DFT results

BaCo(SO4)2 in R-3; r2SCAN+U; crystal density: 4.23 g/cm^3; E_compound − E_competing phases: 12 meV atom⁻¹
MgSi8C8 in R-3m; TASK; calculated VBM–CBM gap: 2.4 eV
CuAl2Si2As5 in P1; DD-RSH-CAM with spin-orbit coupling; calculated VBM–CBM gap: 1.5 eV
YGaAl in P-6m2, spin-orbit: if heavy; phonons alone in r2SCAN, at 300 K; phonon contribution to the electrical resistivity at 300 K at the r2SCAN level, with any spin-orbit coupling (SOC) correction included: 21.49 μΩ-cm; electron λ_mfp (300 K, r2SCAN, any SOC correction applied): 7.5 nm
B2 FeSi; r2SCAN; crystal density: 6.87 g/cm^3; E_compound − E_competing phases: 7 meV atom⁻¹; energy of cohesion: 4.94 eV/atom; density of states at the Fermi level: 0.13 per eV per atom; vs measured: FeSi (P213): density = 6.1 g/cm³ (300 K)
B2O3 in Imm2; r2SCAN; electronic dielectric permittivity εel (r2SCAN meta-GGA): 2.92
Mg2Ni9Ge8 in P6/mmm; r2SCAN; E_f: -0.3 eV/atom
Mg3B4O in P-3m1; r2SCAN; lowest optical phonon frequency ω_opt(Γ): 58 cm⁻¹; maximum zone-center phonon frequency without the nonanalytic correction: 723 cm⁻¹
(001) CsCu4S3 surface in P4/mmm; r2SCAN+rVV10; surface formation energy: 0.5 J/m2
MnFe2TcO6 in R3; r2SCAN+U; calculated Eg (direct): 1.29 eV
Ir6Sn5Bi in P-62m; r2SCAN; shear modulus G: 62 GPa; tensile modulus: 166 GPa
Li6BiTe2 in P-3m1; r2SCAN+D4; crystal density: 4.03 g/cm^3; E_compound − E_competing phases: 73 meV atom⁻¹; density of states at the Fermi level: 0.19 per eV per atom